DFT results

Task: estimate the BLYP result for Hf4Pd (I4/mmm).
Answer: density of states within about 0.2 eV of the Fermi level 1.069 states/eV per atom

Q: What does r2SCAN give for a (100) slab of Fe3Ir (about 8 Å thick ({0001} on the underlying hexagonal axes), with Mn for the outermost Fe)?
A: The density of states within about 0.2 eV of the Fermi level is 1.228 states/eV per atom, the spin polarisation near the Fermi level is 3.91 % and the largest spin moment on one atom is 3.382 μB.

Task: estimate the TM result for the (100) surface of PtPd6Ag2 (C2/m) (8.3 Å film).
Answer: density of states within about 0.2 eV of the Fermi level 1.513 states/eV per atom

Task: estimate the HISS result for the (110) face of Ti8Ir2Ga (C2/m) (8.2 Å film).
Answer: density of states within about 0.2 eV of the Fermi level 0.452 states/eV per atom

Task: estimate the r2SCAN result for the (110) face of RuIr3 (P4/mmm) (3.8 Å film).
Answer: density of states within about 0.2 eV of the Fermi level 1.699 states/eV per atom

Task: estimate the WC result for the (100) face of Zr2Rh2Ag (P4/mbm) (11.2 Å film) (remark: doubtful).
Answer: density of states within about 0.2 eV of the Fermi level 0.871 states/eV per atom

Task: estimate the HSE06 result for Y4ScSb5 (I4/m).
Answer: density of states within about 0.2 eV of the Fermi level 0.101 states/eV per atom

Task: estimate the PBEsol result for the (100) face of YNbSn (P4/nmm) (4.2 Å film) (remark: doubtful).
Answer: density of states within about 0.2 eV of the Fermi level 1.481 states/eV per atom

Task: estimate the HISS result for the (100) face of AgSnBi (I4mm) (5.0 Å film) (remark: doubtful).
Answer: density of states within about 0.2 eV of the Fermi level 0.305 states/eV per atom

Task: estimate the PBEsol result for the (010) face of Ag3Cd2BiO6 (C2/m) (15.2 Å film).
Answer: density of states within about 0.2 eV of the Fermi level 0.224 states/eV per atom

Q: What does PBEsol give for a (001) film of LaRhAl2 (about 11 Å thick (on the ordered crystal's own axes), with Ga for the outermost Al)?
A: The density of states within about 0.2 eV of the Fermi level is 0.672 states/eV per atom.

Task: estimate the r2SCAN result for the (100) surface of SrCu2As2 (P4/nmm) (8.5 Å film).
Answer: density of states within about 0.2 eV of the Fermi level 0.493 states/eV per atom

Task: estimate the MS0 result for Ti2CrAg (P4/mmm).
Answer: density of states within about 0.2 eV of the Fermi level 0.820 states/eV per atom and mean Fermi velocity 3.199 10⁵ m/s

Task: estimate the HSE06 result for TiVMo2N4 (P-6m2).
Answer: density of states within about 0.2 eV of the Fermi level 0.303 states/eV per atom

Task: estimate the LDA result for ordered Ta1.5Nb0.5Mn (P4/mmm).
Answer: density of states within about 0.2 eV of the Fermi level 0.571 states/eV per atom

Task: estimate the PBEsol result for the (10-10) face of BaNi3 (P63/mmc) (10.6 Å film).
Answer: density of states within about 0.2 eV of the Fermi level 1.237 states/eV per atom